According to GGA-PBEsol, ZrCoLa2O6 in P4/mmm, tetragonal (remark: doubtful) has a ΔHf of -2.88 eV atom⁻¹.

At the GGA-PBEsol level, Ta3ZrSi4 in Pmmm, orthorhombic shows a ΔHf of -0.37 eV atom⁻¹.

At the revPBE+D3(BJ) level, LiGaSe2 in Ima2 shows a ΔHf of -0.85 eV atom⁻¹.

At the PBE+U level, EuGdP6 in C2/m, monoclinic shows a ΔHf of -0.66 eV atom⁻¹.

According to PET-MAD-S 1.6 (machine-learned potential), ZrTa2C3 in C2/m (C2/m order with 44% unlike pairs) has a ΔHf of -0.86 eV atom⁻¹.

According to r²SCAN, MoHfN2 in P-3m1, trigonal (remark: doubtful: it includes the strain energy of another functional's geometry) has a ΔHf of -0.93 eV atom⁻¹.

At the PET-OMat-S (machine-learned potential) level, NbW2CN2 in Cm, monoclinic (Cm configuration, 67% heteroatomic pairs) shows a ΔHf of -0.38 eV atom⁻¹.

According to SCAN, ReWTaAsP2 in Cm, monoclinic (remark: doubtful: it includes the strain energy of another functional's geometry) has a ΔHf of -0.26 eV atom⁻¹.